{"formula": "YHfN2", "sg": "R-3m", "case": "(11-20) surface, 9.8 Å film", "xc": "optB88-vdW", "remark": "doubtful: it includes the strain energy of another functional's geometry", "surface energy γ [J/m2]": 2.75}
{"formula": "tetragonal AgAlZr₂", "sg": "No. 123", "case": "neutral Zr-on-Ag antisite, 32-atom simulation cell", "xc": "r2SCAN+D3(BJ)-ATM", "DOS near E_F (about ±0.4 eV) [states/eV per atom]": 0.742}